formula	symmetry	case	functional	remark	isotropic hyperfine parameter a(⁶⁹Ga) [MHz]	⁶⁹Ga anisotropic hyperfine parameter b (A∥ = a + 2b) [MHz]
beta-Ga2O3	C2/m	Ag on Ga's site, charge 0, spin 1, on the Ga site with 6 O at a mean 2.00 Å, about Cs symmetry, nucleus: Ga with 4 O at 1.83 to 1.86 Å, 3.36 Å from the atom with the most spin, mean of 2 alike	DD-PBE0 on HSE06 geometries	the isotropic part lacks core polarization	-10.6	1.04
gallium nitride (GaN)	-	Mg_{Ga}–Mg_{Ga} complex, charge -1, spin 1/2, about Cs symmetry, nucleus: Ga with 4 N at 1.91 to 1.96 Å, 3.7 Å from the atom with the most spin, mean of 2 alike	HSE	the isotropic part lacks core polarization	-7.05	0.32